DFT (PBEsol) predicts that orthorhombic Cu2LaSbO2SSe (Imm2, No. 44) has an average electron effective mass of 0.37 mₑ.

SOGGA predicts that a neutral Pt vacancy (5-fold site) in Sr2Pt3Ga4Sn (P-4m2) (30-atom cell) has a density of states within about 0.4 eV of the Fermi energy of 0.461 states/eV per atom.

PBEsol+DMFT predicts that a tetragonal CaLaCo4P4(1 0 1) slab (P4/mmm, No. 123) (7.1 Å thin film) has a largest lasting magnetic moment of any d shell in the paramagnetic regime of 0.140 μB, an instantaneous d-shell moment (maximum over sites) of 1.382 μB and a QP mass enhancement of 1.253.

r²SCAN+rVV10 predicts that the point defect Br_{Se} in a sheet of ScSbSeTe2 (sublattice concentration 1/4) (remark: doubtful) has a workfunction of 4.12 eV.

r2SCAN meta-GGA predicts that the point defect Lu_{Sc} in hexagonal Sc3RuAl3Sn2 (P-62m, No. 189) (sublattice concentration 1/9) has a ΔE_sub of -0.01 eV.

HSE06 hybrid DFT gives cubic ZrCu4Al (F-43m, No. 216) a B0 of 132 GPa.

r2SCAN meta-GGA gives tetragonal Zr2AuAg (I4/mmm, No. 139) a density of states within about 0.2 eV of the Fermi energy of 1.002 states/eV per atom and an average vF of 5.110 10⁵ m/s.

r²SCAN+D3(BJ) predicts that a 2D sheet of orthorhombic ZrSnSe4 (Cmc21, No. 36) (number of layers: 3) has an ionization potential (IP) of 5.04 eV.

HSE06 hybrid DFT gives the point defect Pb_{Na} (6-fold site) in monoclinic Na2ZnGe2S6 (Cc, No. 9) (sublattice concentration 1/8) a calculated maximum bandgap in the neighbourhood of the Fermi energy of 2.330 eV and a calculated E_gap (HOMO-LUMO) of 0.000 eV. When undoped Na2ZnGe2S6 (Cc) is measured, the band gap is 3.25 eV.

r²SCAN+rVV10 gives cubic Sr2FeNiO6 (Fm-3m, No. 225) (remark: doubtful) a near-EF spin polarization of -17.59 %.

r²SCAN+D3(BJ)-ATM gives the neutral point defect v_{O} in cubic perovskite SrTiO3 (calculated in a cell of 40 atoms) a calculated maximum bandgap in the neighbourhood of the Fermi energy of 2.443 eV and a calculated E_gap (HOMO-LUMO) of 0.000 eV. Experimentally, undoped SrTiO3 (Pm-3m) has a band gap of 3.2 eV (298 K).

HISS+SOC predicts that a tetragonal Sc2Sb(1 0 1) slab (P4/nmm, No. 129) (3.7 Å thin film) has a density of states within about 0.2 eV of the Fermi energy of 0.889 states/eV per atom.

DFT (PBEsol) gives an orthorhombic Te(0 1 0) slab (P212121, No. 19) (12.7 Å thin film) an average nearest-neighbour interatomic distance of 2.797 Å, a film thickness measured between the outermost atomic centers of 11.23 Å and a shortest nearest-neighbor distance of 2.750 Å.

HSE06 hybrid DFT gives Sc4BiAsSe2 (P2/m) a density of states within about 0.4 eV of the Fermi energy of 0.348 states/eV per atom.

r²SCAN+D3(BJ) gives an orthorhombic Ti2NbSi6(0 0 1) slab (C222, No. 21) (13.1 Å thin film) a density of states within about 0.2 eV of the Fermi energy of 0.498 states/eV per atom.

r²SCAN+SOC predicts that a tetragonal BaMgAu(1 0 1) slab (P4/nmm, No. 129) (11.9 Å thin film) has a surface formation energy of 0.69 J/m2.

DFT-LDA predicts that a 2D sheet of monoclinic YFeF6 (C2/m, No. 12) (number of layers: 2) has an electron affinity (EA) of 7.29 eV.

HSE06 hybrid DFT predicts that tetragonal Ca9In4 (I4/m, No. 87) (remark: doubtful: it includes the strain energy of another functional's geometry) has a ΔEf of -0.36 eV per atom.

DFT (PBEsol) gives a tetragonal SrMnSi(1 0 0) slab (P4/nmm, No. 129) (3.9 Å thin film) an average nearest-neighbour interatomic distance of 2.550 Å, a film thickness measured between the outermost atomic centers of 2.296 Å and a shortest nearest-neighbor distance of 2.313 Å.

HISS gives a (010) film of AcLaS4 (about 8 Å thick (on the ordered crystal's own axes), with Lu for the outermost Ac) a calculated min. direct gap of 2.702 eV.

DFT-LDA predicts that the neutral point defect v_{Ga} (site 1 of 6) in rhombohedral InGa6As7 (R3m, No. 160) (pure-element reservoirs, 42-atom supercell) (remark: doubtful: it includes the strain energy of another functional's geometry) has a formation energy of 3.32 eV.

r2SCAN meta-GGA gives a cubic HfPdZn2(1 1 0) slab (F-43m, No. 216) (8.9 Å thin film) a density of states within about 0.2 eV of the Fermi energy of 0.605 states/eV per atom.

PBEsol+DMFT predicts that Hf5Co4Zn (P4/mmm) has a largest lasting magnetic moment of any d shell in the paramagnetic regime of 0.445 μB, an instantaneous d-shell moment (maximum over sites) of 1.484 μB and a QP mass enhancement of 1.612.

r2SCAN meta-GGA gives tetragonal Sr8AuP5 (I-4, No. 82) a lattice parameter along the a axis of 9.347 Å and a unit-cell edge length c of 9.250 Å.

r2SCAN meta-GGA predicts that orthorhombic Ga3NPAs (Imm2, No. 44) has a volume of 17.7 Å³ per atom.

PBEsol+DMFT gives the neutral point defect v_{Fe} in orthorhombic MnFeAl2 (Cmcm, No. 63) (calculated in a cell of 32 atoms) a largest lasting magnetic moment of any d shell in the paramagnetic regime of 2.233 μB and an instantaneous d-shell moment (maximum over sites) of 2.683 μB.

r2SCAN meta-GGA gives rhombohedral Fe3Ge2 (R-3m, No. 166) (remark: doubtful) a single-crystal elastic constant C44 of 57.43 GPa, a ν_VRH of 0.244, an aggregate compressional wave velocity VP of 5.430 km/s, a vt (polycrystal) of 3.159 km/s and a Debye temperature (elastic) of 435.5 K.

HSE06 hybrid DFT predicts that the point defect Fe_{Pd} in MoSi2-type Ti2Pd (sublattice concentration 1/9) has a density of states within about 0.4 eV of the Fermi energy of 0.520 states/eV per atom.

DFT (PBEsol) predicts that tetragonal Sc4WRu5 (P4/mmm, No. 123) has a ΔEf of -0.43 eV per atom.

DFT (PBEsol) predicts that a neutral Zr vacancy (site 1 of 2) in Lu4Zr3O12 (P-1) (38-atom cell) (remark: doubtful: two programs disagree under PBEsol) has a total magnetic moment per cell of 4 μB and a highest spin moment of any atom of 0.578 μB.

GAM gives Cd substituting for Al (14-fold site) in Ru2PtAl3 (Cmmm) (1 in 12) a density of states within about 0.4 eV of the Fermi energy of 0.508 states/eV per atom.

DFT (PBEsol) gives the point defect Bi_{Y} (next to 6 Se) in cubic ordered YSe0.75S0.25 (Pm-3m, No. 221) (sublattice concentration 1/16) (remark: doubtful: the average over energy may be far from the value at the Fermi level itself, and can even change the other way) a density of states within about 0.4 eV of the Fermi energy of 0.493 states/eV per atom.